{"compound": "α-HgI₂", "space_group": "P4₂/nmc, no. 137", "system": "nanosheet, 3 layers", "method": "LDA", "mh* (harmonic average over directions) [mₑ]": 0.654}
{"compound": "(010)-oriented CoNiGe₂ surface", "space_group": "Pmc2₁, no. 26", "system": "17.9 Å film", "method": "rev-vdW-DF2", "density of states within about 0.2 eV of the Fermi energy [states/eV per atom]": 0.398}
{"compound": "BaSrGaVO₆", "space_group": "F-43m, no. 216", "method": "PBEsol", "total (electronic + ionic) dielectric constant": 68.2}
{"compound": "In₃P₂As", "space_group": "P-3m1, no. 164", "system": "neutral vacancy on the In sublattice (next to 3 As and 3 P), 24-atom cell", "method": "PBEsol", "average outward movement of the atoms coordinating the defect site [Å]": 0.035, "maximum host-atom displacement Δr_max [Å]": 0.116}
{"compound": "TaNbRu2", "space_group": "P4/mmm", "system": "W substituting for Ta, 1 in 8", "method": "r²SCAN", "remark": "doubtful: it includes the strain energy of another functional's geometry", "substitution energy E_sub [eV]": 1.37}
{"compound": "diamond cubic Si", "space_group": "Fd-3m", "system": "(111) surface, 18.9 Å film, hydrogen-capped", "method": "PET-OMat-S (machine-learned potential)", "γ (relative to bulk and molecular H₂) [J/m2]": 0.061}
{"compound": "(11-20)-oriented MgBi surface", "space_group": "P-6m2, no. 187", "system": "5.5 Å film", "method": "PBEsol", "density of states within about 0.2 eV of the Fermi energy [states/eV per atom]": 0.533}
{"compound": "LaYAl₂O₆", "space_group": "Imm2, no. 44", "system": "neutral Y antisite on the La site, 60-atom cell, from the pure elements", "method": "r²SCAN", "E_f [eV]": -0.06}
{"compound": "ZrC", "system": "(001)-oriented film, about 12 Å thick", "method": "PBEsol", "WF [eV]": 4.17}
{"compound": "Hg2Al3InTe8", "space_group": "C2", "method": "PBEsol", "remark": "doubtful", "electron effective mass [mₑ]": 0.18}
{"compound": "Hf₂ZrTiO₈", "space_group": "Cmm2, no. 35", "system": "neutral Li interstitial, 24-atom cell, from the pure elements", "method": "PBEsol", "remark": "doubtful: it includes the strain energy of another functional's geometry", "E_f [eV]": -0.94}
{"compound": "Bi₂ScSbSe₂Te₄", "system": "neutral vacancy on the Te sublattice (next to 1 Sb and 2 Sc) in a sheet, 20-atom cell, from the pure elements", "method": "PBE", "E_f [eV]": 2.06}
{"compound": "(100)-oriented NaPd₃ surface", "space_group": "I4/mmm, no. 139", "system": "5.9 Å film", "method": "PBEsol", "surface energy [J/m2]": 1.04}
{"compound": "(001)-oriented tetragonal PbWO₄ surface", "system": "9.2 Å film", "method": "PBE", "surface energy [J/m2]": 0.26}
{"compound": "NaInSeTe", "space_group": "C2/m", "system": "(100) surface, 4.0 Å film", "method": "HSE06@PBE", "theoretical minimum direct energy gap [eV]": 3.115}
{"compound": "(001)-oriented Ta₂Mo surface", "space_group": "Fmmm, no. 69", "system": "6.8 Å film", "method": "PBE", "average distance from each atom to its closest neighbor [Å]": 2.706, "extent of the slab's atomic coordinates along the surface normal [Å]": 4.333, "shortest interatomic distance [Å]": 2.706}
{"compound": "In2GaAs3", "space_group": "P3m1", "system": "(11-20) surface, 6.3 Å film", "method": "r²SCAN", "remark": "doubtful: it includes the strain energy of another functional's geometry", "surface energy [J/m2]": 0.61}
{"compound": "Al₂AsSb", "space_group": "Cm, no. 8", "system": "neutral vacancy on the As sublattice (site 2 of 2), 32-atom cell", "method": "HSE06", "remark": "doubtful", "total magnetization of the cell [Bohr magnetons]": 0.000, "maximum site-projected spin moment [Bohr magnetons]": 0.000}
{"compound": "In₂Ga₃AlAs₆", "space_group": "C2, no. 5", "method": "HSE06@PBE", "theoretical bandgap [eV]": 0.78}
{"compound": "GeSi₄C₅", "space_group": "P3m1, no. 156", "system": "Ga substituting for Si (site 2 of 4), 1 in 16", "method": "PET-MAD-S 1.6 (machine-learned potential)", "substitution energy E_sub [eV]": 1.86}
{"compound": "high-pressure rhombohedral KO₃Cl", "method": "r²SCAN+D3(BJ)-ATM", "⟨ε∞⟩": 2.413, "n∞ (orientational average)": 1.554, "birefringence n∥ − n⊥ relative to the optic axis": -0.120, "expt.": "KO3Cl (P21/m): size of the birefringence = 0.115 (at 589 nm); KO3Cl (monoclinic, P21/m): refractive index = 1.409 (at 589 nm, lower of two listed indices)"}
{"compound": "(11-20)-oriented La₂WO₆ surface", "space_group": "R-3, no. 148", "system": "9.6 Å film", "method": "PBE", "E_vac − E_CBM [eV]": 2.82}
{"compound": "Al2Se3", "space_group": "Cc", "system": "As substituting for Se (site 1 of 3), 1 in 18", "method": "PBEsol", "substitution energy E_sub [eV]": 1.93}
{"compound": "Sn₂STe", "space_group": "R-3m, no. 166", "system": "Bi substituting for Sn, 1 in 14", "method": "LDA", "theoretical energy separation between the highest filled and lowest empty states [eV]": 0.000}
{"compound": "(110)-oriented rock-salt NaCl surface", "system": "15.8 Å film", "method": "LAK", "E_vac − E_CBM [eV]": 1.48, "expt.": "NaCl (Fm-3m): electron affinity = 0.5 eV (single crystal, from Ag vacuum threshold minus Ag contact barrier, internal photoemission threshold)"}
{"compound": "Sn₃Si₂GeO₁₂", "space_group": "P2, no. 3", "method": "PBE", "atomic volume [Å³ per atom]": 16.7}
{"compound": "(001)-oriented rock-salt InN surface", "system": "9.3 Å film", "method": "r²SCAN", "remark": "doubtful", "density of states within about 0.2 eV of the Fermi energy [states/eV per atom]": 0.032}
{"compound": "(110)-oriented TiTaRuCo surface", "space_group": "P4mm, no. 99", "system": "8.6 Å film", "method": "PBEsol", "WF [eV]": 4.52}
{"compound": "Li₂In₂SeS₃", "space_group": "C2, no. 5", "system": "P substituting for S (site 2 of 2), 16.7% P", "method": "LDA", "total magnetization of the cell [Bohr magnetons]": 1, "maximum site-projected spin moment [Bohr magnetons]": 0.273}
{"compound": "PbS", "system": "nanosheet", "method": "HSE06", "theoretical bandgap [eV]": 2.31}
{"compound": "MgCdSe₂", "space_group": "P3m1, no. 156", "system": "P substituting for Se (next to 1 Cd and 3 Mg), 25% P", "method": "TASK", "remark": "doubtful: the moment doesn't fit the electron count, so bands are partly filled on this k-mesh", "theoretical maximum gap around the Fermi energy [eV]": 2.100, "theoretical energy separation between the highest filled and lowest empty states [eV]": 0.000}
{"compound": "Ga3AlAs2Sb2", "space_group": "P3m1", "system": "(11-20) surface, 4.2 Å film", "method": "PBE", "E_vac − E_CBM [eV]": 3.71}